DFT results

According to DFT-PBE, NbC(11-20) (P63/mmc, hexagonal) (t_film = 4.7 Å) (remark: doubtful: it includes the strain energy of another functional's geometry) has a γ_surf of 3.11 J m-2. Experimentally, NbC (Fm-3m) has a mean surface energy of 2.35 J/m².